DFT results

Q: What does DFT-HSE06 give for Ba3FeTaNbO9 [P3m1]?
A: The net magnetic moment is 0.27 μB per atom.